[DFT (PBE)] orthorhombic Cr₂MgO₇ in Ama2: ρ = 1.23 g/cc, formation energy with respect to competing phases = 24 meV per atom, cohesive energy per atom = 5.09 eV/atom